First-principles data

[DD-r²SCAN] monoclinic hafnia in P21/c, As_Hf defect, net spin moment: 1 μB for charge 0, 0 μB for charge -1 (remark: one charge is never the lowest (negative U); the host also self-traps holes; such barriers missed their lab check, and real ones can be far lower): ΔE_b for hole capture, q = -1 (classical, from potential energy curves along the configuration coordinate) = 0.61 eV, Marcus hole-capture barrier, q = -1 = 0.27 eV